{"formula": "Cd5ZnS5Se", "sg": "P3m1", "xc": "GW (G0W0@r²SCAN)", "calculated energy gap [eV]": 2.24}
{"formula": "LaY3Fe4C4", "sg": "I4mm", "xc": "DFT (r2SCAN)", "remark": "without LO-TO splitting", "maximum zone-center phonon frequency (no LO-TO splitting) [1/cm]": 568}
{"formula": "Cs2CuCl", "sg": "Cmcm", "case": "on the lattice of Cs2AgCl", "xc": "HSE12s", "calculated energy gap [eV]": 0.00}
{"formula": "NaCd2AlS4", "sg": "I-42m", "xc": "DFT (PBEsol)", "directionally averaged hole effective mass (harmonic mean) [mₑ]": 0.798, "Hill shear modulus [GPa]": 15.36, "isotropic Young's modulus in the Voigt–Reuss–Hill (VRH) scheme [GPa]": 41.86, "elastic constant C11 [GPa]": 75.96, "elastic constant C12 [GPa]": 45.81}
{"formula": "BeCd3Se4", "sg": "I-42m", "xc": "hybrid DFT (HSE06)", "ρ_calc [g cm⁻³]": 5.413, "average distance from each atom to its closest neighbor [Å]": 2.407, "lattice parameter a [Å]": 5.897, "lattice parameter c [Å]": 11.68, "⟨d⟩ from the Cd site to its 4 NNs [Å]": 2.655}
{"formula": "Cs4AuCl3", "sg": "Pm-3m", "xc": "BEEF-vdW", "V/N [Å³/atom]": 47.6}
{"formula": "CaMgSe2", "sg": "P4/mmm", "xc": "WC", "calculated energy gap [eV]": 1.32}
{"formula": "RbCuSe", "sg": "P6_3/mmc", "xc": "hybrid DFT (HSE06)", "enthalpy of formation [eV per atom]": -0.81}
{"formula": "ordered W0.5Mo0.5Si", "sg": "P-6m2", "xc": "DFT (PBEsol)", "density of states within about 0.2 eV of the Fermi energy [states/eV per atom]": 0.352, "average v_F [10⁵ m/s]": 4.454, "Hill shear modulus [GPa]": 112.2, "isotropic Young's modulus in the Voigt–Reuss–Hill (VRH) scheme [GPa]": 288.3, "elastic constant C11 [GPa]": 292.2, "elastic constant C12 [GPa]": 142.7}
{"formula": "BaYSe2F", "sg": "P4/mmm", "case": "-1% biaxial strain in the (001) plane", "xc": "hybrid DFT (HSE06)", "calculated energy gap [eV]": 2.37}
{"formula": "Mn2Pb", "sg": "P6_3/mmc", "xc": "PBEsol+SOC", "magnetization M [μB per atom]": 2.05}
{"formula": "ScNb2Mn3", "sg": "P4/mmm", "case": "at 8 GPa", "xc": "DFT-LDA", "calculated energy gap [eV]": 0.00}
{"formula": "Cd5HgS6", "sg": "P3m1", "xc": "DFT (r2SCAN)", "ρ_calc [g cm⁻³]": 5.180, "average distance from each atom to its closest neighbor [Å]": 2.547, "lattice parameter a [Å]": 4.170, "lattice parameter c [Å]": 20.33, "⟨d⟩ from the S site to its 4 NNs [Å]": 2.550}
{"formula": "NaLiCdO2", "sg": "P3m1", "case": "+3% biaxial strain in the (11-20) plane", "xc": "AM05", "calculated energy gap [eV]": 0.81}
{"formula": "IrCuAl2", "sg": "Cmme", "xc": "DFT (r2SCAN)", "density of states within about 0.4 eV of the Fermi energy [states/eV per atom]": 0.081}
{"formula": "Ca2Zn2SiGe", "sg": "C2/m", "xc": "PET-OMat-S (machine-learned potential)", "bulk modulus K [GPa]": 45}